Simulation summary

DFT-r2SCAN run on low-density amorphous InGaZnO4 (5.24 g/cm³), 8 non-hydroxyl O atoms (those within 4 Å of the defect) at interstitial H (charge +1; as a hydroxyl; nearest metals Zn at 2.6 Å, In at 2.6 Å, In at 2.7 Å, Zn at 2.9 Å and Zn at 3.1 Å) (remark: not checked against measurements; a learned potential made the glass; without the cell's charged background, about 0.2 eV higher per unit of positive charge) finished: mean initial-state chemical shift in O 1s binding energy with respect to the same sites in the defect-free host = 0.23 eV